DFT results

We ran PBEsol on a substitutional W impurity at the Sn site (10-fold site) in Pt-Sn compound Pt2Sn3 (P63/mmc, No. 194) (with 16.7% tungsten) and found that its density of electronic states g(E) within roughly 0.4 eV on either side of the Fermi level is 0.502 states/eV per atom.
When neutral Nb on the Ba site in barium lanthanum niobium oxide Ba2LaNbO6 (R-3, No. 148) (30-atom simulation cell) is calculated with r2SCAN, the average outward movement of the atoms coordinating the defect site is -0.252 Å and the largest atomic shift in the host crystal is 0.801 Å.
We ran rVV10 on the neutral Li interstitial in ZrSn3S7Se (P3m1, No. 156) (36-atom cell, μi = μi(pure element)) and found that its ΔEf is -1.66 eV.
We ran r2SCAN on the (100) surface of ScCo2BSi (I4mm, No. 107) (slab thickness = 3.6 Å) and found that its work function Φ is 4.12 eV.
We ran r2SCAN on the (110) surface of Ti2CrZn (P4/mmm) (6.5 Å film) and found that its surface energy σ is 2.31 J/m².
When the (0001) surface of MgMn2F6 (R-3) (10.1 Å film) is calculated with PBEsol, the VBM depth below vacuum is 5.79 eV.
When a substitutional Mo impurity at the P site in chalcopyrite-type CuPN2 (with 25% molybdenum) is calculated with r2SCAN, the lattice parameter a is 4.473 Å, the c is 8.163 Å, the mean dopant-site bond length (CN = 4) is 1.937 Å and the relative variation of the volume per atom is 6.695 %.
We ran r2SCAN+SOC on the Ti-Rh-Pt-Zn compound TiRhPtZn (I-4m2, No. 119) and found that its enthalpy of formation is -0.87 eV per atom.
We ran r2SCAN on a neutral C interstitial in RuPt4Pd3 (I4/mmm) (32-atom cell, from the pure elements) and found that its ΔEf is 1.14 eV.
We ran r2SCAN on the Hf-Ni-Cu-In compound HfNiCuIn (P-3m1, No. 164) and found that its density of electronic states g(E) within roughly 0.4 eV on either side of the Fermi level is 0.478 states/eV per atom.
When neutral interstitial Zn in Cd4Zn3S4Se3 (R3m, No. 160) (42-atom simulation cell) is calculated with HISS, the computed electronic gap between occupied and empty levels is 1.024 eV.
We ran AM05 on MgYGe (I4/mmm) and found that its frequency of the lowest Γ-point optical mode (negative values denote imaginary frequencies) is 97.13 1/cm.
We ran r2SCAN+rVV10 on a neutral Rh vacancy defect (site 1 of 4) in Mn-Fe-Rh compound MnFe2Rh9 (P4/mmm, No. 123) (48-atom simulation cell) (remark: not the ground state) and found that its density of electronic states g(E) within roughly 0.4 eV on either side of the Fermi level is 1.119 states/eV per atom, its spin polarisation in the vicinity of the Fermi level is 12.52 % and its highest spin magnetic moment among all atomic sites is 3.937 Bohr magnetons.
We ran optB88-vdW on the (001) surface of IrIn2O6 (Pnnm) (17.4 Å film) (remark: doubtful: it includes the strain energy of another functional's geometry) and found that its surface energy σ is 1.46 J/m².
When the (11-20) surface of indium gallium aluminum oxide InGa2AlO6 (R-3, No. 148) (slab thickness = 5.2 Å) is calculated with PBEsol, the VBM depth below vacuum is 7.12 eV.
We ran HSE06 on the (110) surface of strontium osmium hydride Sr2OsH6 (Fm-3m, No. 225) (slab thickness = 5.3 Å) and found that its computed energy band gap is 2.79 eV.